DFT results

Q: What does MACE-MPA-0 (machine-learned potential) give for Pt3SnSb2 [Cmcm]?
A: The volume is 21.2 Å³/atom.

Q: What does PBEsol give for BaCaBiF [P4/nmm]?
A: The volume is 29.7 Å³/atom.